Calculated properties

formula	space group	functional	lowest ω$_{opt}$(Γ) (< 0 if imaginary) [cm-1]
MgInSnSb	P4mm	SevenNet-l3i5 (machine-learned potential)	18.84